DFT results

Formula; Space group; Method; Remark; Surface band gap as a percentage of the bulk gap at the semi-local level [%]
Mg3ZnBeTe5; P1, No. 1; derived from a search for surface states (r2SCAN+rVV10); may differ on a face or cut of like energy; 96